monoclinic HfO2 (P21/c), pinned to the (001) surface mesh of the polar phase at 0% biaxial strain, own lowest-energy film orientation / r2SCAN+rVV10 / mean Born effective charge of Hf: 5.14 e / mean Born effective charge of O: -2.57 e